First-principles data

HSE06+BSE predicts that a two-dimensional (2D) nanosheet of Li<sub>2</sub>TeCl<sub>6</sub> [P-31m, trigonal] (1L nanosheet) has a binding energy of the lowest direct exciton of 1.712 eV and an energy of the lowest bright exciton of 2.272 eV.